Crystal & System & Functional & Remark & Result \\
\hline
a-In–Ga–Zn–O with cation ratio In:Ga:Zn = 1:4:1 & O atom (bonded to 1 In, 1 Ga and 1 Zn; 3.38 Å from the defect) at interstitial H (charge -1; as a hydroxyl; nearest metals Ga at 2.5 Å, In at 2.7 Å, In at 2.8 Å, In at 3.2 Å and Ga at 3.2 Å) & DFT-r2SCAN & such values missed their lab check; a learned potential made the glass; metals trap two of the electrons, and in HSE06 such forms are almost never as stable as charge +1 & ¹⁷O QCC (C_Q) 4.79 MHz; η$_{Q}$ 0.35 \\
amorphous In-Ga oxide (In:Ga = 1:1) & O atom (bonded to 1 In and 2 Ga; 3.56 Å from the defect) at an O vacancy (charge 0; the missing O was bonded to 1 In and 2 Ga; nearest metals Ga at 1.5 Å, In at 1.6 Å, Ga at 2.6 Å, Ga at 3.3 Å and In at 3.4 Å) & LAK on r2SCAN geometries & such values missed their lab check; a learned potential made the glass & ¹⁷O QCC (C_Q) 4.90 MHz \\
a-In–Ga–Zn–O with cation ratio In:Ga:Zn = 2:1:3 & O atom (bonded to 2 In, 1 Ga and 1 Zn; 3.54 Å from the defect) at interstitial H (charge -1; as a hydroxyl; nearest metals Zn at 2.5 Å, Zn at 2.6 Å, In at 2.8 Å, Ga at 3.0 Å and In at 3.2 Å) & DFT-r2SCAN & such values missed their lab check; a learned potential made the glass; it may ionize in a larger cell; metals trap two of the electrons, and in HSE06 such forms are almost never as stable as charge +1; includes a lasting rearrangement of the glass & ¹⁷O QCC (C_Q) 2.39 MHz; η$_{Q}$ 0.43 \\
a-In–Ga–Zn–O with cation ratio In:Ga:Zn = 3:1:1 & O atom (bonded to 2 In and 1 Zn at 1.89 to 2.13 Å), pristine, quenched model 6 & r2SCAN with semicore states & such values missed their lab check; a learned potential made the glass & ¹⁷O QCC (C_Q) 4.83 MHz \\
non-crystalline In-Ga oxide of metal composition In:Ga = 1:5 & O atom (bonded to 3 Ga at 1.82 to 1.89 Å), pristine, quenched model 6 & r2SCAN with semicore states & such values missed their lab check; a learned potential made the glass & ¹⁷O QCC (C_Q) 5.21 MHz \\
glassy In$_{2}$O$_{3}$ & O atom (bonded to 3 In; 2.99 Å from the defect) at interstitial H (charge -1; as H on metal; nearest metals In at 1.7 Å, In at 3.1 Å, In at 3.1 Å, In at 3.2 Å and In at 3.5 Å) & DFT-r2SCAN & such values missed their lab check; a learned potential made the glass; usually not the lowest form at this charge; includes a lasting rearrangement of the glass & ¹⁷O QCC (C_Q) 5.81 MHz; η$_{Q}$ 0.20 \\
non-crystalline In-Ga oxide of metal composition In:Ga = 3:1 & O atom (bonded to 4 In at 2.10 to 2.36 Å), pristine, quenched model 7 & LAK on r2SCAN geometries & such values missed their lab check; a learned potential made the glass & ¹⁷O QCC (C_Q) -2.58 MHz \\
non-crystalline In-Zn oxide of metal composition In:Zn = 2:1 & O atom (bonded to 3 In and 1 Zn at 1.92 to 2.29 Å), pristine, quenched model 4 & r2SCAN with semicore states & such values missed their lab check; a learned potential made the glass & ¹⁷O QCC (C_Q) 3.38 MHz \\
non-crystalline Ga-Zn oxide of metal composition Ga:Zn = 1:1 & O atom (bonded to 2 Ga and 1 Zn; to 2 Ga and 2 Zn without the defect; 3.03 Å from the defect) at an O vacancy (charge +2; the missing O was bonded to 1 Ga and 3 Zn; nearest metals Ga at 2.1 Å, Zn at 2.7 Å, Zn at 2.8 Å, Zn at 2.9 Å and Ga at 3.2 Å) & DFT-r2SCAN & such values missed their lab check; a learned potential made the glass; includes a lasting rearrangement of the glass & ¹⁷O QCC (C_Q) 5.91 MHz; η$_{Q}$ 0.60 \\
amorphous In-Ga-Zn oxide (In:Ga:Zn = 1:1:4) & O atom (bonded to 1 In and 3 Zn at 2.00 to 2.12 Å), defect-free, quenched sample 5 & r2SCAN with semicore states & such values missed their lab check; a learned potential made the glass & ¹⁷O QCC (C_Q) 3.73 MHz \\
glassy Ga$_{2}$O$_{3}$ & O atom (bonded to 4 Ga; 3.75 Å from the defect) at an O vacancy holding two H (charge +2; as one H on metal and a hydroxyl; the missing O was bonded to 3 Ga; nearest metals Ga at 1.7 Å, Ga at 2.1 Å, Ga at 2.9 Å, Ga at 3.3 Å and Ga at 3.4 Å) & LAK on r2SCAN geometries & such values missed their lab check; a learned potential made the glass; the sign means little, as η is near 1 & ¹⁷O QCC (C_Q) -2.49 MHz \\
non-crystalline In-Ga oxide of metal composition In:Ga = 1:2 & O atom (bonded to 2 In and 2 Ga; to 1 In and 2 Ga without the defect; 3.36 Å from the defect) at interstitial H (charge +1; as a hydroxyl; nearest metals Ga at 2.5 Å, In at 2.6 Å, Ga at 2.7 Å, Ga at 2.8 Å and In at 3.2 Å) & HSE06 on r2SCAN geometries & such values missed their lab check; a learned potential made the glass & ¹⁷O QCC (C_Q) -3.40 MHz \\